Computed values

GeIBr (Pmmn); r²SCAN+D4; CBM effective mass 0.19 mₑ
SbSeBr (Pnma); r2SCAN meta-GGA; CBM effective mass 0.36 mₑ
RbAuO2 (Cmcm); r2SCAN meta-GGA; CBM effective mass 1.34 mₑ
Mn3As2 (Ibam); r²SCAN+rVV10; CBM effective mass 1.58 mₑ
PtPI (F-43m); r²SCAN+rVV10; CBM effective mass 0.30 mₑ
YSc2Se3Cl3 (P-1); r²SCAN+rVV10; CBM effective mass 1.79 mₑ
ThTe3 (P21/m); r²SCAN+rVV10; CBM effective mass 0.33 mₑ
GePS (C2); r²SCAN+rVV10; CBM effective mass 0.90 mₑ